How well do first-principles methods describe Sb2S3 (Pnma)?

Direct gap. Calculations give 1.22 eV with PBE, 1.20 eV with PBE+D3(BJ), 1.23 eV with PBE+D3, 1.35 eV with r2SCAN+D3(BJ), 2.35 eV with PBE0@PBE, 1.34 eV with r2SCAN+D4, 1.08 eV with LDA, 1.53 eV with LAK, 1.29 eV with BLYP+D3(BJ), 1.34 eV with r2SCAN, 2.47 eV with PBE0, 1.20 eV with optB86b-vdW, 1.31 eV with r2SCAN+rVV10 and 1.73 eV with HSE06. Experiment gives 1.72 eV (smallest direct gap, single crystal, direct, optical absorption).